Calculations on a neutral N vacancy (next to 1 In, 1 Sc and 4 Y) in Y2ScInN4 (space group Cmmm) (32-atom cell) with DFT (r2SCAN) yield an average outward movement of the atoms coordinating the defect site of 0.047 Å and a greatest distance moved by any host atom of 0.181 Å. With DFT (r2SCAN), we obtain for a neutral $\mathrm{Cr_{Zn}}$ center in CrRu$_2$Zn (space group P4/mmm, no. 123) (32-atom supercell) an average outward movement of the atoms coordinating the defect site of -0.022 Å and a greatest distance moved by any host atom of 0.066 Å. With DFT (r2SCAN), we obtain for a neutral $\mathrm{As_{In}}$ center (site 6 of 6) in In$_6$NAs$_5$ (space group P3m1, no. 156) (36-atom supercell) an average outward movement of the atoms coordinating the defect site of -0.037 Å and a greatest distance moved by any host atom of 0.062 Å. With DFT (r2SCAN), we obtain for a neutral $\mathrm{Vac_{Ni}}$ center in CaPdNi$_2$ (space group R-3m, no. 166) (36-atom supercell) an average outward movement of the atoms coordinating the defect site of 0.046 Å and a greatest distance moved by any host atom of 0.178 Å. With DFT (r2SCAN), we obtain for a neutral $\mathrm{Vac_{Ge}}$ center (site 5 of 6) in SnGe$_6$ (space group R-3m, no. 166) (42-atom supercell) an average outward movement of the atoms coordinating the defect site of -0.263 Å and a greatest distance moved by any host atom of 0.445 Å. Calculations on a neutral $\mathrm{Vac_{O}}$ center in BaFeO$_6$I (space group P312, no. 149) (27-atom supercell) with DFT (r2SCAN) (remark: not the ground state) yield an average outward movement of the atoms coordinating the defect site of 0.109 Å and a greatest distance moved by any host atom of 0.347 Å. With DFT (r2SCAN), we obtain for a neutral Rh vacancy in Y3Rh2AuZn3 (space group P31m) (27-atom cell) an average outward movement of the atoms coordinating the defect site of 0.043 Å and a greatest distance moved by any host atom of 0.084 Å. With DFT (r2SCAN), we obtain for a neutral $\mathrm{Nb_{W}}$ center in Ta$_2$NbWC$_2$ (space group P3m1, no. 156) (24-atom supercell) an average outward movement of the atoms coordinating the defect site of 0.023 Å and a greatest distance moved by any host atom of 0.025 Å. Calculations on a neutral $\mathrm{Vac_{Ag}}$ center (next to 9 Ag and 3 Cu) in Ag$_3$Cu$_2$ (space group R-3m, no. 166) (35-atom supercell) with DFT (r2SCAN) yield an average outward movement of the atoms coordinating the defect site of -0.048 Å and a greatest distance moved by any host atom of 0.081 Å. Calculations on a neutral $\mathrm{Vac_{Ga}}$ center (site 5 of 5) in ordered GaP$_{0.125}$As$_{0.875}$ (space group Pmm2, no. 25) (32-atom supercell) with DFT (r2SCAN) yield an average outward movement of the atoms coordinating the defect site of -0.237 Å and a greatest distance moved by any host atom of 0.397 Å. Calculations on a neutral $\mathrm{Vac_{Pd}}$ center in Pd$_2$AuSi$_4$ (space group R-3m, no. 166) (28-atom supercell) with DFT (r2SCAN) yield an average outward movement of the atoms coordinating the defect site of -0.130 Å and a greatest distance moved by any host atom of 0.704 Å. With DFT (r2SCAN), we obtain for a neutral $\mathrm{Zn_{Cd}}$ center in ordered Cd$_{0.25}$Zn$_{0.75}$S$_{0.75}$Se$_{0.25}$ (space group Amm2, no. 38) (32-atom supercell) an average outward movement of the atoms coordinating the defect site of -0.153 Å and a greatest distance moved by any host atom of 0.162 Å.